[r²SCAN] amorphous indium gallium zinc oxide with an atomic ratio of In:Ga:Zn = 5:1:6, Ga atom (bonded to 4 O; 3.90 Å from the defect) at an O vacancy holding one H (charge +1; as H on metal; the missing O was bonded to 2 In and 2 Zn; nearest metals Zn at 2.0 Å, In at 2.1 Å, In at 2.1 Å, Ga at 3.7 Å and Ga at 3.7 Å) (remark: not checked against measurements; a learned potential made the glass; includes a lasting rearrangement of the glass; without the cell's charged background, about 0.2 eV higher per unit of positive charge; with the core hole its sign may differ): ΔE_B(Ga 1s, initial state) with respect to the pristine-film Ga average = -0.10 eV, change in the atom's initial-state Ga 1s binding energy on introducing the defect = 0.08 eV
[ωB97X-D3(BJ)] gas-phase oxidative addition of HBr to Ru(CH2CHCHCH2)(CO)2 to form RuH(CH2CHCHCH2)Br(CO)2: Hirshfeld charge q_Ru in reactant 1 = 0.31 e, Br–H bond length (reacting bond, second reactant) = 1.42 Å, MBO of the reacting Br–H bond in reactant 2 = 0.99, Hirshfeld atomic charge q(Br) in the second reactant = -0.10 e
[PBEsol on r2SCAN geometries] Ni2Si (Pnma), Pt on Ni's site, the lowest of the inequivalent sites, rich limits set by the pure elements or spontaneous vacancies, ignoring other compounds (remark: not checked against measurements): Pt impurity formation energy in the Ni-rich limit, referenced to bulk Pt = 0.18 eV, Pt impurity formation energy in the Si-rich limit, referenced to bulk Pt = -0.75 eV
[optB86b-vdW] ZrSe2/Ga2Se3 heterobilayer with polar α-In2Se3-type Ga2Se3, 1×1 on 1×1 cells, the polar layer strained to fit, as the polar layer's dipole switches from away from ZrSe2 to toward it (remark: not checked against measurements; rough, as the gap is nearly or fully closed; sensitive to the choice of valence shells): area-normalized energy change = 0.53 meV/Å²
[r²SCAN] layered hexagonal ZnO alloyed with Na and Al (8.33% and 8.33% of the cation sublattice, respectively), flat layers imposed, stress-free, one quasi-random Zn40Na4Al4O48 cell (remark: not checked against measurements): energy referenced to the wurtzite polymorph = 75.4 meV per formula unit
[PBEsol on r2SCAN+rVV10 geometries] Ti-site co-substituted CaTiO3 perovskite (1 In + 1 Ta, 8-f.u. cell), lowest arrangement found, stress-free, space group P1, pseudocubic axes a ≤ b ≤ c (remark: this method missed its lab check): optical dielectric constant along the a axis = 5.65, electronic dielectric constant ε_∞ along b = 5.63, clamped-ion dielectric constant in the c direction = 5.58
[LAK on r2SCAN geometries] amorphous oxide of In and Ga in the atomic ratio 1:1, O atom (bonded to 3 Ga; 3.33 Å from the defect) at interstitial H (charge -1; as a hydroxyl; nearest metals Ga at 2.3 Å, Ga at 2.5 Å, In at 2.5 Å, In at 3.2 Å and In at 3.2 Å) (remark: such values missed their lab check; a learned potential made the glass; metals trap two of the electrons, and in HSE06 such forms are almost never as stable as charge +1; includes a lasting rearrangement of the glass): ¹⁷O C_Q = 6.40 MHz
[RPBE on r2SCAN geometries] RuAl (Pm-3m), vacancy-mediated migration of Zr, starting from Zr on Ru's site and a vacancy of Ru, whose lowest pair has Zr moved to Al's site (remark: not checked against measurements; the host rearranges differently round the pair and the lone vacancy): binding energy of the solute–vacancy pair (positive values mean binding) = 0.32 eV
[r2SCAN on r2SCAN+rVV10 geometries] a-Si:H with 10 at.% H (H12Si108 model), one Xe atom, at one cell's bottleneck, centred 1.38 Å from the nearest atom of the undisturbed glass, closest contact Xe to Si 2.67 Å (remark: not checked against measurements; a learned potential made the glass; bonds of the glass change; what the saddle joins is unconfirmed; the barrier is only a lower bound for its path; another electronic state may be lower; a lower path may be missing): bottleneck energy of the easiest permeation path through the glass, relative to the permeant in vacuum = 6.70 eV, overall diffusion barrier along the optimal minimum-energy path (MEP) through the glass, referenced to the lowest-energy site = 5.89 eV
[DD-PBE0 on HSE06 geometries] Ge, Sb_Ge–Va_Ge pair, at the measured lattice, charge -2, spin 1/2, about Cs symmetry, nucleus: Ge with 4 Ge at 2.45 to 2.49 Å, 4.3 Å from the atom with the most spin, mean of 2 alike (remark: probably depends on the cell's size; the isotropic part lacks core polarization): isotropic ⁷³Ge hyperfine constant = -6.12 MHz, uniaxial part (A∥ − A_iso)/2 of the Ge-73 hyperfine tensor = -1.88 MHz
[r2SCAN on r2SCAN+rVV10 geometries] hydroxylated wurtzite ZnO(0001), with 5.6 bridging OH per nm², O atom (bonded to H and C, and to Zn of the surface; donating an H bond to O) of intact adsorbed HCOOH, coverage 0.92 per nm² (remark: the slab has an unscreened polarization field; at best metastable, as a reacted form is lower; a bond of the surface opens): Bader atomic charge q(O) in the electronic ground state = -1.21 e, Bader charge of O with the core hole (hole charge included) = -0.75 e, change in adsorbate Bader electron population from the ground state to the core-hole state (overestimates electron transfer) = 0.33
[PBEsol ΔSCF on r2SCAN+rVV10 geometries] bare Pt(111) surface, surface Pt atom (bonded to 9 Pt, and to O of the adsorbate; level with the adsorbate-free surface's top heavy atom; one of 6 alike) beside reacted O3 (split into O2 (on Pt) and O (on Pt)), coverage 0.94 per nm² (remark: other products may be lower): Pt 4f7/2 core-level binding energy (CLBE, Fermi-level reference, aligned to one measured peak) = 71.13 eV, platinum 4f7/2 core-electron binding energy shift (ΔCEBE) from the same level in the substrate = 0.07 eV